tetragonal niobium germanide Nb$_5$Ge$_3$ (I4/mcm, #140) by r2SCAN -> net spin moment 0.00 μ_B/atom
orthorhombic silver magnesium fluoride AgMg$_2$F$_5$ (Cmcm, #63) by r2SCAN -> B$_0$ 55 GPa
perovskite LaLuO$_3$, (100) facet by r2SCAN -> surface formation energy 1.18 J/m²
monoclinic O7 Si2 Sr1 Zr1 (P2$_1$/c, #14) by r2SCAN -> enthalpy of formation -3.35 eV atom⁻¹